Simulation summary

At the rev-vdW-DF2//r2SCAN+rVV10 level, the reaction F* + H* → HF (ligand's removal by adsorbed hydrogen; following HF → F* + H*) on bare Rh(111) facet (surface cell area 0.99 nm²) (remark: not checked against measurements; its electronic state is in doubt; r2SCAN+rVV10's magnetism here may be an artefact) shows a reaction energy with products at infinite separation of 0.37 eV, a reaction energy ΔE before by-product desorption, products adsorbed of 0.21 eV and an energy required to desorb the gaseous product of 0.17 eV. According to r2SCAN+rVV10, the reaction SiMe3(NMe2) → SiMe3* + NMe2* (dissociative adsorption) on bare Au(111) facet (surface cell area 1.16 nm²) (remark: not checked against measurements; a structure isn't fully relaxed) has a reaction energy from separated reactants to product of 0.38 eV. At the r2SCAN on r2SCAN+rVV10 geometries level, the reaction Si-N + HF → Si-F + H-N of one molecule with one Si-N bond in a-SiOCN (11 at.% H, Si40O40N18C10H14 supercell) (one representative scissile bond of 1.72 Å making angles of 118° and 118° at N, first shells: 2 O and 2 N around the attacked Si, 3 Si around the leaving N) (remark: the same calculation in r2SCAN+rVV10 missed its lab check on reaction energies; the glass is a bond-switching model; the attacked bond doesn't fully break) shows an energy of the product minus that of the free molecule plus the empty glass of 0.89 eV. At the r2SCAN+rVV10//rev-vdW-DF2 level, NH2* + O* -> NH* + OH* on Mo (321) (remark: not checked against measurements) shows a reaction energy with each species adsorbed separately of 0.37 eV. At the r2SCAN+rVV10 level, the reaction NH2* + tBuCOOH → O2CtBu* + NH3 (tBuCOOH = pivalic acid) on amorphous Si3N4 with surface densities of 4.3 NH2 and 4.3 NH per nm² (1.16 nm² surface unit cell) (remark: not checked against measurements; its edge-sharing tetrahedra may be unusually reactive; one patch of a glass that a learned potential made; the slab has a lower form) shows a reaction energy to the adsorbed products, relative to the separated reactants of -1.08 eV, a reaction energy between isolated reactants and isolated products of -0.66 eV, a reaction energy from the separated reactants to the separated products, with the surface annealed of -0.81 eV and an energy of desorption of the volatile product of 0.42 eV. At the RPBE//rev-vdW-DF2 level, the step in which adsorbed Ta(CH3)3Cl2 and adsorbed SiH3 react to give adsorbed Ta(CH3)3Cl and adsorbed SiH3Cl on Si-terminated TaSi2(10-12) (remark: this method puts whole depositions too far uphill) shows a reaction energy with each species adsorbed separately of -0.19 eV. According to optB88-vdW//rev-vdW-DF2, the reaction WO(OH)Cl2* → WO2Cl2* + H* on W(110) (remark: this method puts whole depositions too far uphill; a pose with a barely broken bond is lower) has a reaction energy with each species adsorbed separately of -0.73 eV. At the rev-vdW-DF2 level, the reaction CH2CCHC* → CHCCHC* + H* on Co(0001) (remark: not checked against measurements) shows a reaction energy with each species adsorbed separately of -0.46 eV.